DFT results

r²SCAN+rVV10 gives HgMo2Se2Te2 (P-3m1) a magnetic moment per atom of 0.0 μ_B/atom.
r2SCAN gives N2Ti3 (P-3m1) (remark: the magnetic order is undecided) a magnetic moment per atom of 0.1 μ_B/atom.
HSE06 predicts that Al4Li16SiTe12 (I23) has a magnetic moment per atom of 0.0 μ_B/atom.
r2SCAN predicts that S2Te3Y2 (Cmcm) has a magnetic moment per atom of 0.0 μ_B/atom.
HSE06 predicts that BiCuSeTe (R3m) has a magnetic moment per atom of 0.0 μ_B/atom.
r²SCAN+rVV10 predicts that MoNb2O8 (Cmm2) has a magnetic moment per atom of 0.0 μ_B/atom.
HSE06 predicts that O5Ta2 (C2) has a magnetic moment per atom of 0.0 μ_B/atom.
r2SCAN predicts that CsF6NaSn (Pbcn) has a magnetic moment per atom of 0.0 μ_B/atom.
PBEsol predicts that GeSi7Ta4 (C2) has a magnetic moment per atom of 0.0 μ_B/atom.
r2SCAN predicts that HfTiCrC3 (P-6m2) has a magnetic moment per atom of 0.0 μ_B/atom.
HSE06 gives MgN6Zr4 (P-1) a magnetic moment per atom of 0.0 μ_B/atom.
PBEsol predicts that Sc4Si7 (P-6m2) has a magnetic moment per atom of 0.0 μ_B/atom.
r²SCAN+rVV10 gives BaO4SiZn (P63) a magnetic moment per atom of 0.0 μ_B/atom.
r2SCAN predicts that Nb2ON2F (P-1) has a magnetic moment per atom of 0.0 μ_B/atom.
r2SCAN predicts that NOTi6 (P-31c) has a magnetic moment per atom of 0.0 μ_B/atom.
PBEsol gives Ga10Sn13Sr4 (I-43m) a magnetic moment per atom of 0.0 μ_B/atom.
r²SCANh gives BaNbO6Ta (P63) a magnetic moment per atom of 0.0 μ_B/atom.
HSE06 predicts that AlBe2PSe2 (P63mc) has a magnetic moment per atom of 0.0 μ_B/atom.
r²SCAN+rVV10 gives La2BiTe (R-3m) a magnetic moment per atom of 0.0 μ_B/atom.
r2SCAN predicts that O12OsRe2W (R-3m) has a magnetic moment per atom of 0.0 μ_B/atom.
r²SCAN+rVV10 predicts that As2In3P (P3m1) has a magnetic moment per atom of 0.0 μ_B/atom.
r²SCAN+rVV10 gives Al5Mn4Si3 (P4mm) (remark: the magnetic order is undecided) a magnetic moment per atom of 0.2 μ_B/atom.
r²SCAN+rVV10 gives PHF4 (Pbcm) a magnetic moment per atom of 0.0 μ_B/atom.
PBEsol predicts that Cu7Ge8MgO24 (P2/m) has a magnetic moment per atom of 0.0 μ_B/atom.